Computed values

bare Ru(0001), reaction Ru(tmm)(CO)3 → C7H5O3Ru* + H* (by C-H scission; Ru(tmm)(CO)3 = tricarbonyl(trimethylenemethane)ruthenium) at a full inhibitor layer of diethyl disulfide (bound by Et2S2 → 2 C2H5S*; 2.5 per nm²), 1.57 nm² cell by r²SCAN+rVV10 (remark: not checked against measurements; the inhibitors move aside, over an unknown barrier) → final-state energy with products adsorbed, relative to reactants at infinite separation 0.12 eV
amorphous SiO2 with 4.1 OH/nm², reaction [C6H5O]* + Ru(tmm)(CO)3 → [C6H5O]Ru(tmm)(CO)2* + CO (Ru(tmm)(CO)3 = tricarbonyl(trimethylenemethane)ruthenium) at a full inhibitor layer of phenol (bound by phenol + OH* → C6H5O* + H2O; 4.1 per nm²), A = 1.45 nm² per cell by r²SCAN+rVV10 (remark: not checked against measurements; from a constrained structure, not a true saddle; one patch of a glass that a learned potential made; the slab has a lower form) → apparent barrier (transition state vs. separated reactants) 4.01 eV, surface reaction barrier starting from the adsorbed state 4.56 eV
clean TiN (100) facet, reaction ZnEt2 → ZnEt* + Et* (ZnEt2 = diethylzinc) at a full inhibitor layer of aniline (bound by aniline → C6H6N* + ½ H2; 4.5 per nm²), 1.78 nm² supercell, gas pressure 10 Pa by transition-state theory on r²SCAN+rVV10 (remark: not checked against measurements; with estimated vibrations) → lg(A/s⁻¹) for the forward reaction of the adsorbed reactant, T = 250 °C 13.3, log10 of the surface reaction rate constant relative to the adsorbed state, k in s⁻¹, T = 250 °C -3.1
W(110)-(2×1)-O (0.5 ML, threefold hollow sites), reaction Ru(tmm)(CO)3 → Ru(tmm)(CO)2* + CO* (Ru(tmm)(CO)3 = tricarbonyl(trimethylenemethane)ruthenium) at a full inhibitor layer of (dimethylamino)trimethylsilane (bound by SiMe3(NMe2) → SiC3H9* + C2H6N*; 1.2 per nm²), less one molecule per cell,, A = 1.70 nm² per cell by r²SCAN+rVV10 (remark: not checked against measurements; other bonds change too) → final-state energy with products adsorbed, relative to reactants at infinite separation -0.82 eV
hydroxyl-covered (-111) face of monoclinic-phase HfO2 with 2.3 singly coordinated and 2.3 bridging OH species per nm², reaction O-[C3H9Si]* + HfCl4 → O-HfCl3* + [C3H9Si]Cl at a full inhibitor layer of (dimethylamino)trimethylsilane (bound by SiMe3(NMe2) + H* → SiC3H9* + C2H7N; 3.1 per nm²), A = 1.31 nm² per cell by optB88-vdW//r²SCAN+rVV10 (remark: not checked against measurements) → ΔE_rxn (separated reactants → separated products) -0.49 eV
bare Cu(111), reaction SiH(NMe2)3 → Si(NMe2)3* + H* (SiH(NMe2)3 = tris(dimethylamino)silane) at a full inhibitor layer of butanethiol (bound by BuSH → C4H9S* + ½ H2; 6.1 per nm²), 1.48 nm² cell, gas at 10 Pa by transition-state theory on rev-vdW-DF2//r²SCAN+rVV10 (remark: not checked against measurements; a structure isn't fully relaxed; a surface atom is drawn up, over an unknown barrier; from a constrained structure, not a true saddle; its electronic state is in doubt; with estimated vibrations) → activation energy of the reaction from the adsorbed state, from the local Arrhenius slope at 250 °C 3.72 eV, log10 of the surface reaction rate constant relative to the adsorbed state, k in s⁻¹, T = 250 °C -23.7, log10 of the probability of reaction per gas-surface collision at 250 °C -39.2